dissociation of adsorbed PF3 into adsorbed PF2 and F on the Co/Si-terminated CoSi2(110) surface | r²SCAN+rVV10//rev-vdW-DF2 (remark: the same calculation in rev-vdW-DF2 missed its lab check) | barrier height from the adsorbed reactant to the transition state: 0.93 eV | apparent activation barrier, referenced to the gas-phase reactant: -0.86 eV
the reaction CHC(C)OH* → CHC(C)O* + H* on Ir(100) | rev-vdW-DF2 (remark: this method missed its lab check) | barrier height from the adsorbed reactant to the transition state: 1.30 eV
dissociation of adsorbed SiHBr into SiBr* and H* on Si-terminated Mo5Si3(110) | RPBE//rev-vdW-DF2 | barrier height from the adsorbed reactant to the transition state: 0.38 eV
splitting of surface-bound AlH2(N(CH3)3) into surface-bound AlH2 and N(CH3)3 fragments on the Al-terminated (100) face of NiAl | optB88-vdW//rev-vdW-DF2 (remark: the same calculation in rev-vdW-DF2 missed its lab check; only an estimate, as no saddle converged) | barrier height from the adsorbed reactant to the transition state: 0.88 eV
reaction Pt(CH3)2(CO)2* → Pt(CH3)2(CO)* + CO* on Si-terminated PtSi(011) (axes b < a < c) precovered with 5.7 Cl per nm², 1.58 nm² cell | RPBE//rev-vdW-DF2 (remark: the surface itself rearranges; the reactant is unbound in this method, so this means little) | barrier height from the adsorbed reactant to the transition state: 1.68 eV
HBr* → Br* + H* on tetragonal MoSi2(112), Si termination, Br precoverage 6.5 nm⁻², 1.24 nm² cell | r²SCAN+rVV10//rev-vdW-DF2 (remark: the same calculation in rev-vdW-DF2 missed its lab check on clean surfaces' barriers; the surface itself rearranges; the layer has a lower arrangement that the search missed) | barrier height from the adsorbed reactant to the transition state: 0.29 eV
the reaction ScBr3* → ScBr2* + Br* on Al/Sc-terminated Al3Sc(111) precovered with 3.4 CH3CH(CH2)CH3 per nm², 1.16 nm² cell | RPBE//rev-vdW-DF2 (remark: the layer rearranges into a higher form than its reference, and a lower one may exist; the barrier may be too high, as the path starts above the reactants' lowest state; the saddle has no imaginary mode on a rigid slab; the reactant is unbound in this method, so this means little) | barrier height from the adsorbed reactant to the transition state: 0.61 eV
dissociation of adsorbed CH3C(CH)OH into adsorbed CH3C(CH)O and H on the Al/Ru-terminated RuAl(110) surface | optB88-vdW//rev-vdW-DF2 (remark: the same calculation in rev-vdW-DF2 missed its lab check) | barrier height from the adsorbed reactant to the transition state: 0.59 eV